Calculations on an In atom (bonded to 6 O; 3.13 Å from the defect) at interstitial H (charge -1; as H on metal; nearest metals In at 1.7 Å, In at 3.1 Å, In at 3.1 Å, In at 3.2 Å and In at 3.5 Å) in amorphous In2O3 with LAK on r2SCAN geometries (remark: such values missed their lab check, which had only other elements; a learned potential made the glass; usually not the lowest form at this charge; includes a lasting rearrangement of the glass) yield a ¹¹⁵In NMR quadrupolar coupling parameter C_Q of 206 MHz.